Computed values

| crystal | system | method | remark | result |
|---|---|---|---|---|
| reaction 2 Al(CH3CH(CH2)CH3)3(g) + NiCp(NO)(g) → NiAl(s) + AlCp(g) + 6 CH3C(CH2)CH3(g) + 3 H2(g) + NO(g) | - | r2SCAN+rVV10//rev-vdW-DF2 | this method missed its lab check, putting depositions too far uphill | electronic reaction energy 5.15 eV; reaction free energy with each gas at 1 bar (200 °C) -1.44 eV; reaction free energy with each gas at 1 bar (300 °C) -2.62 eV; reaction free energy with each gas at 1 bar (400 °C) -3.80 eV |
| the gas-phase oxidative addition PtCl2(CO) + NH3 → PtH(NH2)Cl2(CO) | - | transition-state theory with Eckart tunneling on PBE0-D3(BJ)//ωB97X-D3(BJ) | the same calculation in ωB97M-V missed its lab check on rates; may be far slower at low pressure; the pair may be trapped as a complex | log10 of the rate constant in cm³ molecule⁻¹ s⁻¹ (100 °C, high-pressure limit) -20.1; log10 of the rate constant in cm³ molecule⁻¹ s⁻¹ (200 °C, high-pressure limit) -18.7; log10 of the rate constant in cm³ molecule⁻¹ s⁻¹ (300 °C, high-pressure limit) -17.8; log10 of the rate constant in cm³ molecule⁻¹ s⁻¹ (400 °C, high-pressure limit) -17.1 |
| Ge(111) covered by 1 ML Cl (one per top Ge atom) | etch step (*Ge)3GeCl + Cl(g) → (*Ge)2GeCl2 + *Ge• (Cl• breaking the Ge-Ge back bond), 1.25 nm² cell | rev-vdW-DF2//r2SCAN+rVV10 | not checked against measurements; its electronic state is in doubt; other bonds change too; without the halogen atom's spin-orbit coupling | reaction energy (from the separated reactants to the product) -0.96 eV |
| gaseous AlBr2⁺ | singlet, cation of: aluminium dibromide | ωB97X-D3(BJ) | - | Al-Br distance (center to ligand) 2.139 Å; Br-Al-Br angle 180 degrees |
| substitutional I on the Se site in freestanding 2H-MoSe$_{2}$ monolayer | - | r2SCAN+rVV10 | not checked against measurements | formation energy when neutral (from solid I and solid Se) 2.01 eV |
| CF$_{2}$ on the (101) face of low-cristobalite SiO$_{2}$ bearing 4.9 single silanol groups per nm² | coverage 0.61 per nm², intact | rev-vdW-DF2//r2SCAN+rVV10 | the same calculation in r2SCAN+rVV10 missed its lab check; at best metastable, as a reacted form is lower in r2SCAN+rVV10 | adsorption energy (negative if bound) -0.35 eV |
| Si grain boundary diffusion along the Σ9 (221)[1$\bar{1}$0] symmetric tilt boundary in fcc Al | - | RPBE | the same calculation in r2SCAN missed its lab check | activation energy including any defect formation (along [1-10]) 0.62 eV; activation energy including any defect formation (along [11-4]) 0.93 eV; activation energy in the easiest direction minus the bulk's -0.50 eV; activation energy in the easiest direction minus the bulk's, plus the segregation energy -0.69 eV |
| OH⁻ + Ti DEA channel of gaseous Ti(OH) | - | B2GP-PLYP-D3(BJ)//ωB97X-D3(BJ) | not checked against measurements; a ground state's spin is unsure | thermochemical threshold energy at 0 K 2.62 eV |
| amorphous InGaZnO_x (In/Ga/Zn molar ratio 2/2/1) | H atom (of a hydroxyl; nearest O at 0.971 and 2.05 Å; its O has Ga at 1.91 Å (which has 5 O), Zn at 2.08 Å (5 O)) at interstitial H (charge +1; as a hydroxyl; nearest metals Ga at 2.4 Å, Zn at 2.5 Å, Ga at 2.5 Å, Ga at 2.8 Å and In at 2.9 Å) | r²SCAN | such values missed their lab check, which had only other elements; a learned potential made the glass; includes a lasting rearrangement of the glass | quadrupole coupling C_Q of ²H 0.269 MHz; field-gradient asymmetry η 0.03 |
| MoO$_{2}$Cl$_{2}$ on unpassivated C54-TiSi$_{2}$(001) | coverage 0.64 per nm², intact | r2SCAN+rVV10 | partly dissociated, with a bond stretched by over 18%; the thin slab distorts; the surface is metastable, as it has a lower form; at best metastable, as a reacted form is lower in r2SCAN+rVV10 | largest change in Mo-Cl bond length on adsorption 0.433 Å |
| fluorinated m-HfO$_{2}$($\bar{1}$11) at a coverage of 18.3 F atoms nm⁻² | C atom (bonded to 2 H, C and S) of intact adsorbed EtSH, coverage 0.76 per nm² | PBEsol ΔSCF on r2SCAN+rVV10 geometries | its lab check passed, but had no case like this; the surface is metastable, as it has a lower form; a bond of the surface opens | core-level C 1s binding energy (from the vacuum level of the adsorbate-free surface, calibrated to one measured line) 291.49 eV |
| c-Si | nearest-neighbor Zn$_{Si}$–V$_{Si}$ pair, charge -2, spin 1, about C3v symmetry, nucleus: Si with 4 Si at 2.35 to 2.37 Å, 2.37 Å from the atom with the most spin, mean of 6 alike | PBEsol on HSE06 geometries | rough, as it's sensitive to the k-mesh; the isotropic part lacks core polarization | isotropic ²⁹Si hyperfine coupling a -4.74 MHz; axial ²⁹Si hyperfine coupling b (A∥ = a + 2b) -1.90 MHz |